First-principles data

* beta-K$_{2}$SO$_{4}$: optB86b-vdW isotropic shear modulus 19.5 GPa, isotropic Young's modulus 49.2 GPa, isotropic Poisson's ratio 0.264, elastic constant C11 66.0 GPa, elastic constant C12 23.1 GPa, elastic constant C13 21.9 GPa; vs expt.: shear modulus = 17.4 GPa, Young's modulus = 44.1 GPa, Poisson's ratio = 0.27
* chalcopyrite CuGaTe2 [I-42d]: revPBE bulk modulus 43 GPa; vs expt.: bulk modulus = 44 GPa (chalcopyrite)